Relaxed structures from a DFT study of interstitial H near the interface of SiO2 on Si(111)

They can include metastable forms and reference structures, such as a clean host or a free molecule. Learned potentials proposed many of the starting structures, and made any amorphous part.

A periodic cell (H7O85Si182, charge +1), relaxed in HSE06:
274
Lattice="11.5491 0 0 0 13.3358 0 -0.2515 0.7446 30.4363" pbc="T T T"
Si 9.548 3.616 0.557
Si 7.612 0.203 0.652
Si 11.445 0.281 0.695
Si 1.963 3.45 0.74
Si 0.029 6.897 0.729
Si 3.756 6.931 0.736
Si 1.855 10.275 0.726
Si 5.607 10.329 0.687
Si 9.589 10.256 0.671
Si 3.781 0.389 0.78
Si 5.681 3.596 0.825
Si 7.621 6.852 0.85
Si 7.653 2.461 1.398
Si 11.465 2.505 1.439
Si 7.592 9.166 1.35
Si 1.853 12.518 1.437
Si 1.898 5.716 1.477
Si 9.613 5.799 1.48
Si 11.495 9.133 1.485
Si 3.754 9.15 1.519
Si 5.674 12.519 1.499
Si 9.545 12.47 1.468
Si 5.663 5.814 1.576
Si 3.825 2.498 1.75
Si 7.622 9.153 3.748
Si 7.653 2.466 3.783
Si 11.478 2.489 3.813
Si 1.877 5.769 3.84
Si 9.591 5.794 3.832
Si 11.482 9.135 3.834
Si 1.853 12.493 3.807
Si 9.553 12.474 3.822
Si 5.69 5.816 3.906
Si 3.78 9.146 3.862
Si 5.695 12.491 3.851
Si 3.797 2.481 4.038
Si 9.561 1.362 4.602
Si 7.646 4.691 4.59
Si 11.495 4.689 4.64
Si 1.855 8.008 4.602
Si 9.539 8.033 4.583
Si 5.717 8.053 4.624
Si 3.766 11.377 4.626
Si 7.625 11.358 4.593
Si 11.481 11.367 4.599
Si 1.83 1.357 4.651
Si 5.748 1.359 4.663
Si 3.782 4.714 4.715
Si 7.647 4.697 6.949
Si 1.841 1.351 7.006
Si 5.735 1.353 7.005
Si 9.562 1.36 6.962
Si -0.055 4.693 6.986
Si 3.788 4.706 7.04
Si 1.862 8.018 6.955
Si 5.721 8.045 6.978
Si 9.553 8.027 6.953
Si 3.777 11.369 6.985
Si 7.637 11.352 6.955
Si 11.48 11.363 6.956
Si 5.732 3.585 7.749
Si 9.56 3.584 7.741
Si -0.064 6.922 7.746
Si 1.845 10.239 7.738
Si 9.56 10.246 7.746
Si 7.65 0.231 7.757
Si 11.464 0.237 7.774
Si 3.786 0.255 7.774
Si 1.857 3.579 7.777
Si 3.79 6.935 7.764
Si 7.633 6.916 7.757
Si 5.709 10.263 7.762
Si 3.789 0.253 10.139
Si 1.867 3.583 10.121
Si 5.739 3.584 10.091
Si 9.564 3.589 10.09
Si -0.046 6.921 10.105
Si 3.794 6.923 10.108
Si 7.635 6.918 10.122
Si 1.841 10.23 10.091
Si 9.567 10.241 10.109
Si 5.715 10.257 10.118
Si -0.084 13.569 10.13
Si 7.642 13.565 10.105
Si -0.074 2.473 10.869
Si 3.812 2.501 10.879
Si 7.654 2.454 10.864
Si 1.879 5.804 10.901
Si 5.702 5.793 10.896
Si 9.576 5.816 10.869
Si -0.075 9.125 10.931
Si 3.775 9.145 10.868
Si 7.642 9.146 10.9
Si 1.849 12.446 10.868
Si 5.718 12.473 10.918
Si 9.539 12.453 10.925
Si -0.047 2.48 13.211
Si 3.83 2.531 13.226
Si 7.654 2.45 13.21
Si 9.598 5.828 13.215
Si 3.771 9.138 13.206
Si 1.847 12.425 13.211
Si 1.903 5.806 13.263
Si 5.695 5.782 13.255
Si -0.084 9.111 13.307
Si 7.649 9.144 13.259
Si 9.516 12.436 13.291
Si 5.718 12.473 13.281
Si 1.906 1.349 13.83
Si 7.68 4.687 13.904
Si 5.702 8.028 13.935
Si 5.721 1.385 14.016
Si 9.585 1.359 14.005
Si -0.038 4.701 14
Si -0.101 11.349 14.049
Si 3.783 11.344 14.007
Si 1.878 8.02 14.054
Si 9.523 8.002 14.122
Si 3.786 4.71 14.189
Si 7.595 11.33 14.161
Si 1.961 1.336 16.113
Si 7.637 4.698 16.216
Si 5.672 8.031 16.25
Si 9.617 1.042 16.339
Si 0.076 4.753 16.346
Si 3.756 11.342 16.348
Si 5.725 1.409 16.361
Si 1.9 8.025 16.411
Si 11.395 11.3 16.405
Si 9.485 7.932 16.516
Si 3.796 4.721 16.644
Si 7.54 11.26 16.576
Si 3.818 13.573 17.035
H 9.566 2.433 17.139
Si 1.804 10.262 17.09
Si 0.153 13.541 17.053
Si 1.847 3.427 17.166
Si 5.819 3.625 17.203
Si 7.435 6.819 17.159
Si -0.026 6.949 17.213
Si 7.559 13.545 17.151
Si 9.63 4.055 17.276
Si 3.857 7.04 17.331
Si 5.546 10.132 17.264
Si 9.495 10.14 17.312
H 3.756 13.61 18.514
O 0.522 0.455 18.636
O 1.521 2.98 18.728
O 6.92 6.471 18.705
O 1.701 10.353 18.716
O 7.47 0.51 18.757
O 6.202 3.881 18.793
O 9.754 4.168 18.887
O 4.139 7.459 18.923
O 5.26 9.849 18.877
O 9.543 9.934 18.952
Si 1.183 1.623 19.553
Si 0.176 6.897 19.564
Si 6.571 5.199 19.679
H 1.193 5.893 19.942
Si 4.556 8.745 19.864
O 0.638 8.365 20.109
O 7.991 11.67 20.077
Si 8.033 13.275 20.149
O 10.256 6.425 20.153
Si 1.654 9.635 20.154
O 2.517 1.073 20.266
Si 9.528 4.976 20.298
O 9.534 13.802 20.344
Si 8.918 10.382 20.378
O 7.935 4.99 20.519
O 3.172 9.241 20.529
O 0.102 1.919 20.702
O 5.307 5.385 20.676
O 5.557 8.507 21.131
O 8.009 9.251 21.072
O 1.148 10.738 21.204
Si 10.616 0.921 21.444
O 10.087 10.739 21.404
O 7.171 13.808 21.361
O 4.75 1.379 21.525
O 10.17 4.226 21.543
Si 3.156 1.452 21.697
Si -0.103 11.326 22.021
O -0.177 12.938 21.97
O 2.707 2.952 22.117
Si 6.728 9.173 22.062
Si 5.174 5.526 22.291
Si 6.02 0.885 22.375
O 9.973 1.829 22.623
O 1.361 6.86 22.606
O 6.32 10.639 22.603
O 6.615 6.119 22.684
O 3.917 6.454 22.746
O 2.642 13.77 22.849
Si 10.432 3.374 22.882
H 0.611 7.3 23.006
O 5.106 4.12 23.079
O 0.424 3.389 23.249
O 6.595 2.029 23.337
O 5.592 12.99 23.293
Si 1.99 3.382 23.512
O 7.109 8.416 23.457
O 0.029 10.835 23.536
Si 2.534 6.355 23.607
Si 6.048 11.577 23.888
O 2.424 4.815 24.039
Si 7.014 6.905 24.022
Si 5.992 3.28 24.135
O 9.706 4.052 24.131
Si 2.278 0.709 24.414
O 2.372 2.3 24.646
O 8.411 6.338 24.637
O 0.759 13.614 24.686
O 7.229 4.063 24.781
O 4.823 11.059 24.792
O 2.304 10.882 24.948
O 7.339 11.759 24.858
H 9.868 13.106 24.876
O 2.369 7.142 25.018
Si 0.727 10.582 24.96
Si 8.638 4.776 25.072
O 5.787 6.636 25.062
O 0.588 9.02 25.288
O 5.041 2.839 25.359
O 3.316 13.249 25.354
Si 3.552 11.664 25.583
Si 11.115 13.067 25.636
O 0.01 11.549 26.033
Si 1.467 7.936 26.098
Si 7.54 11.978 26.454
O 9.08 4.651 26.619
Si 5.723 6.271 26.645
O 7.516 13.542 26.843
Si 5.091 3.248 26.923
O 8.94 11.301 26.903
O 5.79 4.707 27.017
O 0.338 7.132 26.958
O 10.961 13.962 26.957
O 7.032 7.023 27.171
O 2.466 8.588 27.191
O 3.767 11.445 27.172
O 4.355 6.796 27.284
O 6.364 11.252 27.256
O 3.636 3.311 27.59
O 5.921 2.131 27.724
O 8.485 2.411 27.807
O 10.932 3.151 27.793
O 10.629 9.372 27.791
O 1.567 1.777 27.922
Si 9.421 3.707 27.892
Si 7.304 1.352 27.961
Si -0.029 1.662 28.044
Si 3.756 8.084 28.026
O 4.887 9.226 28.02
Si 5.02 10.83 27.998
O 9.467 7.051 28.087
Si 10.903 7.786 28.073
Si 9.31 10.27 28.088
O 8.07 9.236 28.245
Si 7.972 7.628 28.296
Si 2.692 2.633 28.697
O 9.23 4.423 29.336
O 7.316 0.74 29.452
O 11.097 1.089 29.492
O 0.003 7.613 29.534
O 3.38 7.696 29.534
O 9.472 11.092 29.465
O 5.079 11.342 29.518
O 3.51 1.573 29.621
O 1.995 3.811 29.584
O 7.292 7.227 29.686
H 1.62 10.979 29.671
H 5.272 4.356 29.781

A periodic cell (H7O85Si182, net moment 1 μB), relaxed in HSE06:
274
Lattice="11.5491 0 0 0 13.3358 0 -0.2515 0.7446 30.4363" pbc="T T T"
Si 9.547 3.61 0.564
Si 7.606 0.197 0.652
Si 11.442 0.278 0.695
Si 1.962 3.446 0.737
Si 0.027 6.892 0.722
Si 3.754 6.929 0.733
Si 1.854 10.269 0.724
Si 5.606 10.324 0.686
Si 9.586 10.252 0.671
Si 3.778 0.384 0.777
Si 5.681 3.591 0.822
Si 7.621 6.849 0.851
Si 7.651 2.454 1.4
Si 11.465 2.5 1.442
Si 7.59 9.161 1.352
Si 1.85 12.513 1.436
Si 1.896 5.712 1.474
Si 9.613 5.793 1.48
Si 3.753 9.146 1.521
Si 11.493 9.127 1.483
Si 5.669 12.513 1.5
Si 9.542 12.465 1.468
Si 5.661 5.81 1.573
Si 3.824 2.493 1.747
Si 7.621 9.146 3.75
Si 7.651 2.458 3.784
Si 11.478 2.481 3.816
Si 1.875 5.762 3.837
Si 9.592 5.785 3.831
Si 11.481 9.127 3.832
Si 1.852 12.486 3.807
Si 9.551 12.468 3.823
Si 5.688 5.809 3.903
Si 3.779 9.139 3.863
Si 5.693 12.484 3.852
Si 3.796 2.474 4.035
Si 9.561 1.355 4.605
Si 7.645 4.683 4.591
Si 11.495 4.681 4.642
Si 1.854 8.001 4.604
Si 5.717 8.044 4.626
Si 9.539 8.021 4.581
Si 3.764 11.37 4.629
Si 7.623 11.35 4.595
Si 11.481 11.359 4.599
Si 1.831 1.35 4.653
Si 5.747 1.352 4.664
Si 3.781 4.708 4.714
Si 7.647 4.688 6.949
Si 9.553 8.012 6.948
Si 1.842 1.343 7.006
Si 5.735 1.344 7.005
Si 9.562 1.352 6.964
Si -0.054 4.684 6.988
Si 3.787 4.698 7.038
Si 1.862 8.009 6.958
Si 5.721 8.036 6.981
Si 7.637 11.343 6.956
Si 3.777 11.361 6.987
Si 11.48 11.354 6.956
Si 5.73 3.577 7.749
Si 9.561 3.576 7.745
Si 1.845 10.231 7.741
Si 9.561 10.228 7.738
Si 3.787 0.247 7.777
Si 7.651 0.223 7.759
Si 11.466 0.229 7.777
Si 1.859 3.571 7.78
Si -0.064 6.912 7.751
Si 3.791 6.925 7.769
Si 7.634 6.906 7.761
Si 5.709 10.254 7.766
Si 1.867 3.573 10.124
Si 5.74 3.573 10.089
Si 9.565 3.58 10.093
Si -0.044 6.909 10.11
Si 3.797 6.911 10.115
Si 7.637 6.906 10.126
Si 1.841 10.221 10.094
Si 5.716 10.249 10.123
Si 9.568 10.219 10.094
Si 3.791 13.58 10.142
Si 7.65 13.553 10.106
Si 11.464 13.558 10.131
Si 7.653 2.445 10.866
Si -0.073 2.463 10.875
Si 3.813 2.492 10.883
Si 1.881 5.793 10.91
Si 5.706 5.779 10.903
Si 9.578 5.805 10.877
Si -0.074 9.114 10.932
Si 3.775 9.134 10.871
Si 7.644 9.135 10.901
Si 1.85 12.439 10.87
Si 9.543 12.421 10.91
Si 5.723 12.466 10.919
Si -0.055 2.478 13.217
Si 3.831 2.523 13.231
Si 7.663 2.451 13.209
Si 9.601 5.82 13.224
Si 3.77 9.131 13.211
Si 1.846 12.421 13.213
Si 1.902 5.795 13.275
Si 5.707 5.768 13.264
Si -0.082 9.112 13.31
Si 7.65 9.145 13.262
Si 9.522 12.438 13.271
Si 5.726 12.47 13.282
Si 1.902 1.346 13.831
Si 7.688 4.679 13.931
Si 5.704 8.018 13.93
Si 9.582 1.336 13.987
Si 5.729 1.386 14.015
Si -0.037 4.697 14.023
Si 3.789 11.341 13.999
Si 1.877 8.012 14.062
Si 9.526 7.999 14.121
Si -0.103 11.351 14.051
Si 3.793 4.703 14.195
Si 7.607 11.334 14.161
Si 1.948 1.329 16.114
Si 7.705 4.679 16.246
Si 5.667 8.006 16.244
Si 9.601 0.891 16.253
Si 3.765 11.338 16.337
Si 5.737 1.406 16.359
Si 0.053 4.76 16.369
Si 1.904 8.016 16.424
Si 11.411 11.295 16.408
Si 9.486 7.936 16.516
Si 7.531 11.249 16.575
Si 3.812 4.7 16.652
Si 0.129 13.53 17.036
Si 3.82 13.574 17.017
Si 1.841 3.433 17.15
Si 7.442 6.805 17.14
Si 1.819 10.255 17.074
Si 7.568 13.523 17.12
Si 5.858 3.627 17.198
Si -0.03 6.955 17.224
Si 5.55 10.109 17.244
H 9.629 2.443 17.284
Si 3.857 7.019 17.329
Si 9.498 10.147 17.298
Si 9.664 3.975 17.364
H 3.756 13.599 18.497
O 0.488 0.479 18.625
O 7.472 0.5 18.732
O 1.532 2.99 18.722
O 6.92 6.484 18.697
O 1.743 10.38 18.705
O 6.23 3.886 18.798
O 4.132 7.457 18.924
O 5.27 9.841 18.866
O 9.542 9.939 18.944
O 9.827 4.314 18.953
Si 1.163 1.638 19.534
Si 0.162 6.951 19.584
Si 6.586 5.214 19.673
Si 4.563 8.745 19.853
H 1.167 5.935 19.965
O 0.656 8.416 20.114
Si 1.681 9.675 20.144
O 7.996 11.676 20.091
Si 8.027 13.283 20.127
O 10.254 6.54 20.248
O 2.487 1.072 20.265
Si 9.538 5.077 20.349
O 9.522 13.818 20.343
Si 8.93 10.39 20.369
O 7.937 5.047 20.544
O 3.191 9.262 20.536
O 0.09 1.951 20.693
O 5.312 5.389 20.67
O 5.569 8.504 21.122
O 8.027 9.263 21.083
O 1.176 10.791 21.188
O 7.153 13.819 21.334
Si 10.605 0.952 21.431
O 10.11 10.751 21.387
O 4.729 1.38 21.517
O 10.163 4.32 21.607
Si 3.136 1.455 21.685
Si -0.089 11.358 22
O 11.36 12.97 21.972
O 2.696 2.956 22.115
Si 6.735 9.174 22.053
Si 5.172 5.529 22.279
Si 6.01 0.889 22.353
O 9.958 1.866 22.606
O 1.364 6.863 22.595
O 6.316 10.635 22.603
O 6.61 6.115 22.692
O 3.918 6.459 22.741
O 2.633 13.776 22.849
Si 10.426 3.402 22.895
H 0.599 7.29 22.981
O 5.094 4.126 23.077
O 6.583 2.032 23.321
O 0.419 3.39 23.265
O 5.594 12.995 23.281
Si 1.987 3.389 23.51
O 7.113 8.416 23.454
O 0.046 10.857 23.516
Si 2.533 6.361 23.597
Si 6.046 11.583 23.877
O 2.421 4.823 24.037
Si 7.01 6.908 24.021
Si 5.984 3.28 24.123
O 9.714 4.038 24.179
Si 2.275 0.72 24.411
O 2.376 2.31 24.647
O 8.402 6.335 24.646
O 0.756 13.63 24.693
O 7.22 4.061 24.775
O 4.824 11.072 24.792
Si 0.727 10.593 24.943
O 7.336 11.764 24.853
H 9.862 13.116 24.872
O 2.367 7.151 25.009
O 2.306 10.888 24.951
Si 8.626 4.773 25.083
O 5.781 6.65 25.063
O 0.584 9.031 25.276
O 5.04 2.834 25.352
O 3.311 13.258 25.355
Si 3.552 11.675 25.581
Si 11.11 13.074 25.63
O 0.004 11.553 26.019
Si 1.463 7.945 26.084
Si 7.536 11.98 26.448
O 9.048 4.652 26.637
Si 5.714 6.275 26.642
O 7.509 13.542 26.842
Si 5.086 3.246 26.914
O 0.333 7.141 26.945
O 8.936 11.303 26.899
O 5.777 4.708 27.008
O 10.952 13.959 26.959
O 7.022 7.021 27.177
O 2.458 8.593 27.185
O 3.768 11.454 27.171
O 4.346 6.796 27.283
O 6.363 11.251 27.252
O 3.631 3.304 27.583
O 5.92 2.135 27.721
O 8.486 2.401 27.823
O 10.925 3.152 27.788
O 10.625 9.375 27.788
O 1.56 1.777 27.917
Si 9.412 3.704 27.899
Si 7.297 1.348 27.964
Si -0.037 1.663 28.041
Si 3.747 8.088 28.021
O 4.88 9.228 28.01
Si 5.018 10.831 27.995
O 9.464 7.053 28.076
Si 10.9 7.789 28.065
Si 9.305 10.271 28.085
O 8.066 9.236 28.238
Si 7.969 7.627 28.293
Si 2.688 2.628 28.692
O 9.229 4.421 29.342
O 7.3 0.73 29.451
O 11.092 1.092 29.491
O -0.001 7.609 29.525
O 3.372 7.702 29.529
O 9.466 11.091 29.462
O 5.079 11.337 29.516
O 3.505 1.566 29.615
O 1.993 3.807 29.58
O 7.297 7.226 29.686
H 1.621 10.972 29.67
H 5.275 4.349 29.778

A periodic cell (H7O85Si182, charge -1), relaxed in HSE06:
274
Lattice="11.5491 0 0 0 13.3358 0 -0.2515 0.7446 30.4363" pbc="T T T"
Si 9.542 3.618 0.558
Si 7.606 0.208 0.658
Si 11.441 0.283 0.701
Si 0.025 6.902 0.734
Si 3.752 6.933 0.738
Si 1.848 10.28 0.735
Si 5.6 10.335 0.697
Si 9.584 10.261 0.678
Si 3.776 0.393 0.797
Si 1.954 3.455 0.756
Si 5.673 3.6 0.836
Si 7.616 6.856 0.855
Si 7.646 2.466 1.408
Si 11.455 2.507 1.45
Si 7.586 9.17 1.357
Si 1.892 5.722 1.489
Si 9.608 5.802 1.485
Si 11.488 9.138 1.495
Si 3.748 9.153 1.526
Si 1.847 12.523 1.452
Si 5.67 12.524 1.513
Si 9.538 12.475 1.478
Si 5.658 5.82 1.585
Si 3.817 2.503 1.767
Si 7.645 2.473 3.795
Si 11.467 2.494 3.826
Si 9.584 5.801 3.841
Si 11.472 9.142 3.843
Si 7.614 9.16 3.757
Si 1.844 12.5 3.823
Si 9.544 12.482 3.833
Si 1.868 5.777 3.852
Si 5.682 5.824 3.915
Si 3.771 9.152 3.87
Si 5.688 12.499 3.865
Si 3.788 2.488 4.054
Si 9.552 1.369 4.62
Si 7.638 4.699 4.605
Si 1.845 8.017 4.616
Si 9.531 8.04 4.597
Si 5.71 8.061 4.636
Si 3.758 11.383 4.64
Si 7.618 11.364 4.608
Si 11.471 11.373 4.614
Si 1.82 1.364 4.67
Si 5.741 1.367 4.681
Si 3.775 4.723 4.728
Si 11.486 4.696 4.654
Si 1.828 1.36 7.025
Si 5.727 1.361 7.023
Si 9.551 1.369 6.981
Si 7.639 4.707 6.965
Si 11.483 4.703 7.002
Si 1.849 8.029 6.968
Si 9.541 8.04 6.968
Si 5.712 8.055 6.991
Si 3.767 11.378 6.999
Si 7.629 11.362 6.969
Si 11.467 11.371 6.97
Si 3.779 4.717 7.051
Si 7.641 0.238 7.781
Si 11.451 0.242 7.797
Si 3.775 0.265 7.792
Si 1.849 3.591 7.793
Si 5.721 3.597 7.766
Si 9.55 3.593 7.764
Si 3.779 6.947 7.775
Si 7.624 6.927 7.776
Si 11.472 6.933 7.764
Si 1.833 10.25 7.754
Si 5.701 10.273 7.778
Si 9.549 10.258 7.773
Si 1.853 3.595 10.136
Si 5.733 3.595 10.106
Si 9.554 3.597 10.113
Si -0.063 6.936 10.123
Si 3.78 6.935 10.117
Si 7.625 6.933 10.141
Si 1.827 10.244 10.108
Si 5.706 10.271 10.135
Si 9.555 10.279 10.138
Si 7.644 13.568 10.129
Si 3.776 0.263 10.157
Si 11.438 13.57 10.152
Si -0.081 2.473 10.881
Si 3.801 2.513 10.894
Si 7.642 2.457 10.884
Si 1.864 5.82 10.913
Si 5.688 5.808 10.905
Si 9.563 5.826 10.895
Si 11.456 9.143 10.949
Si 3.764 9.158 10.878
Si 7.636 9.164 10.921
Si 1.833 12.46 10.888
Si 5.709 12.487 10.937
Si 9.524 12.472 11.009
Si -0.035 2.495 13.213
Si 3.818 2.538 13.241
Si 7.622 2.478 13.223
Si 9.581 5.821 13.241
Si 3.758 9.163 13.217
Si 1.816 12.431 13.234
Si 1.871 5.832 13.273
Si 5.679 5.805 13.26
Si -0.106 9.154 13.327
Si 7.638 9.175 13.283
Si 5.71 12.479 13.301
Si 9.488 12.634 13.379
Si 1.898 1.358 13.828
Si 7.641 4.705 13.922
Si 5.687 8.048 13.93
Si 5.709 1.392 14.015
Si -0.048 4.698 14.02
Si 1.862 8.047 14.041
Si 3.763 11.362 14.013
Si 11.377 11.401 14.042
Si 9.511 8.01 14.119
Si 3.766 4.734 14.168
Si 7.62 11.369 14.16
Si 9.574 1.72 14.269
H 9.611 3.308 14.827
Si 1.919 1.336 16.112
Si 7.705 4.641 16.226
Si 5.689 8.027 16.245
Si 5.724 1.407 16.36
Si -0.017 4.697 16.361
Si 1.879 8.029 16.394
Si 3.737 11.339 16.357
Si 11.371 11.349 16.403
Si 9.471 7.937 16.516
Si 9.605 1.361 16.598
Si 3.776 4.724 16.611
Si 7.538 11.317 16.578
Si 3.797 13.582 17.012
Si 1.819 3.445 17.136
Si 5.81 3.644 17.142
Si 7.443 6.769 17.136
Si 1.763 10.267 17.073
Si 0.074 13.594 17.077
Si 9.622 3.654 17.223
Si -0.042 6.915 17.159
Si 7.597 13.612 17.19
Si 3.85 7.041 17.29
Si 5.556 10.141 17.25
Si 9.48 10.159 17.291
H 3.745 13.61 18.491
O 0.593 13.755 18.649
O 1.545 2.977 18.718
O 6.914 6.467 18.699
O 1.652 10.308 18.709
O 7.366 0.48 18.817
O 6.143 3.876 18.756
O 9.739 3.948 18.867
O 4.136 7.438 18.897
O 5.256 9.839 18.871
O 9.525 9.961 18.946
Si 1.222 1.618 19.533
Si 0.168 6.832 19.488
Si 6.569 5.173 19.635
Si 4.545 8.723 19.832
H 1.208 5.85 19.873
O 10.261 6.296 20.057
O 0.614 8.291 20.104
Si 1.626 9.566 20.129
Si 9.527 4.843 20.198
O 7.982 11.672 20.151
Si 8.019 13.278 20.17
O 2.563 1.099 20.271
O 9.531 13.806 20.323
Si 8.905 10.371 20.374
O 7.934 4.92 20.461
O 3.152 9.197 20.505
O 0.144 1.893 20.703
O 5.32 5.369 20.668
O 5.532 8.489 21.124
O 7.991 9.232 21.057
O 1.134 10.653 21.212
Si 10.64 0.893 21.408
O 10.072 10.682 21.426
O 7.219 13.821 21.432
O 10.139 4.172 21.52
O 4.777 1.4 21.568
Si 3.179 1.469 21.702
O -0.171 12.892 21.923
Si 6.711 9.147 22.04
Si -0.109 11.282 22.001
O 2.72 2.961 22.144
Si 5.196 5.498 22.273
Si 6.038 0.876 22.411
O 10.026 1.78 22.625
O 1.401 6.812 22.585
O 6.304 10.605 22.616
O 6.641 6.076 22.682
O 3.949 6.425 22.766
O 2.654 13.779 22.849
Si 10.431 3.344 22.853
H 0.613 7.219 22.943
O 5.127 4.092 23.069
O 0.42 3.433 23.249
O 5.581 12.964 23.296
O 6.595 1.99 23.422
O 7.107 8.389 23.439
Si 1.982 3.386 23.525
O 0.025 10.84 23.538
Si 2.558 6.334 23.61
Si 6.04 11.553 23.887
Si 7.03 6.881 24.007
O 9.681 3.995 24.114
O 2.443 4.804 24.08
Si 5.988 3.273 24.156
Si 2.27 0.704 24.406
O 8.427 6.316 24.63
O 2.336 2.292 24.661
O 0.754 13.59 24.673
O 7.217 4.058 24.818
O 4.819 11.047 24.809
O 7.329 11.744 24.864
H 9.858 13.106 24.887
O 2.371 7.144 25.012
Si 0.72 10.58 24.955
O 2.3 10.876 24.96
Si 8.645 4.751 25.06
O 5.808 6.621 25.06
O 0.583 9.019 25.293
O 5.011 2.871 25.376
O 3.306 13.246 25.355
Si 3.546 11.663 25.587
Si 11.113 13.06 25.632
O 0.002 11.542 26.035
Si 1.469 7.934 26.091
Si 7.532 11.975 26.456
O 9.101 4.641 26.609
Si 5.736 6.275 26.643
O 7.507 13.54 26.846
Si 5.086 3.264 26.94
O 8.934 11.303 26.909
O 5.795 4.716 27.047
O 0.341 7.134 26.961
O 10.977 13.958 26.955
O 7.04 7.033 27.171
O 2.466 8.585 27.189
O 3.762 11.454 27.18
O 4.366 6.809 27.273
O 6.36 11.254 27.268
O 3.636 3.327 27.617
O 5.918 2.135 27.724
O 8.485 2.408 27.8
O 10.935 3.142 27.8
O 10.628 9.375 27.794
O 1.573 1.778 27.932
Si 9.424 3.703 27.889
Si 7.3 1.353 27.962
Si -0.023 1.655 28.049
Si 3.756 8.085 28.026
O 4.88 9.234 28.031
Si 5.012 10.838 28.008
O 9.471 7.054 28.091
Si 10.907 7.79 28.076
Si 9.31 10.274 28.095
Si 7.976 7.63 28.302
O 8.073 9.239 28.253
Si 2.689 2.638 28.715
O 9.226 4.42 29.332
O 7.312 0.746 29.454
O 11.098 1.08 29.494
O 0.006 7.619 29.537
O 3.379 7.687 29.531
O 9.473 11.098 29.469
O 5.07 11.352 29.526
O 3.509 1.578 29.634
O 1.983 3.813 29.597
O 7.29 7.227 29.688
H 1.612 10.989 29.679
H 5.262 4.359 29.792
